First-principles data

## TiWPt2Al4 [Pmm2]
HSE06 results
D(E) averaged from about 0.4 eV below to about 0.4 eV above EF: 0.370 states/eV per atom

## RuCoNi2Si8 [Fmmm]
HISS results
D(E) averaged from about 0.4 eV below to about 0.4 eV above EF: 0.194 states/eV per atom

## AlGa2PAs2 [C2/m]
r2SCAN+D3(BJ) results
D(E) averaged from about 0.4 eV below to about 0.4 eV above EF: 0.420 states/eV per atom
energy of mixing ΔE_mix (reference states: Al3PAs2 and Ga3PAs2, both in space group Immm): 13.31 meV atom⁻¹

## TaTi2SnSe8 [P3m1], Bi substitutional on Ti (BiTi) (site 2 of 2), dopant: Bi, 25%
rev-vdW-DF2 results
D(E) averaged from about 0.4 eV below to about 0.4 eV above EF: 0.411 states/eV per atom

## Hf2TiVN4 [R-3m]
r2SCAN results
D(E) averaged from about 0.4 eV below to about 0.4 eV above EF: 0.474 states/eV per atom

## HfTiN2 [P63/mmc], neutral missing Hf atom (VHf), 32 atoms/cell
HSE06 results
D(E) averaged from about 0.4 eV below to about 0.4 eV above EF: 0.233 states/eV per atom

## Hf4Nb2Al3C3 [C2/c], neutral C-on-Al antisite defect (CAl) (site 1 of 2), 24 atoms/cell
HSE06 results
D(E) averaged from about 0.4 eV below to about 0.4 eV above EF: 0.280 states/eV per atom

## La2Pt3Sn [P63/mmc], neutral Pt-on-Sn antisite defect (PtSn), 36 atoms/cell
HSE12 results
D(E) averaged from about 0.4 eV below to about 0.4 eV above EF: 0.488 states/eV per atom

## Nb2In5 [P4/mbm]
OFR2 results
D(E) averaged from about 0.4 eV below to about 0.4 eV above EF: 0.441 states/eV per atom

## EuGa2Al2 [I4/mmm], neutral Ga-on-Al antisite defect (GaAl), 25 atoms/cell
HSE06 results
D(E) averaged from about 0.4 eV below to about 0.4 eV above EF: 0.266 states/eV per atom
spin polarisation in the vicinity of the Fermi level: 14.33 %
net μ_spin per cell: 35.3 μ_B
largest single-site spin moment (m_max): 6.970 μ_B

## TiCo2Se3 [P21/m]
r2SCAN results
D(E) averaged from about 0.4 eV below to about 0.4 eV above EF: 0.394 states/eV per atom
spin polarisation in the vicinity of the Fermi level: -66.90 %
largest single-site spin moment (m_max): 1.860 μ_B

## Cr6InSi [Pm-3], neutral Si vacancy, 32-atom cell
LDA results
D(E) averaged from about 0.4 eV below to about 0.4 eV above EF: 0.776 states/eV per atom

## BaSr2Al2SnO9 [P-3m1]
vdW-DF results
D(E) averaged from about 0.4 eV below to about 0.4 eV above EF: 0.665 states/eV per atom

## InCr4NiSe8 [I-4m2]
r2SCAN results
D(E) averaged from about 0.4 eV below to about 0.4 eV above EF: 0.174 states/eV per atom
spin polarisation in the vicinity of the Fermi level: -40.60 %
largest single-site spin moment (m_max): 3.077 μ_B

## La4O [R-3m], Cl substitutional on O (ClO), 1 out of 7
r2SCAN results
D(E) averaged from about 0.4 eV below to about 0.4 eV above EF: 1.071 states/eV per atom

## WInO4 [Cmmm]
HSE06 results
D(E) averaged from about 0.4 eV below to about 0.4 eV above EF: 0.110 states/eV per atom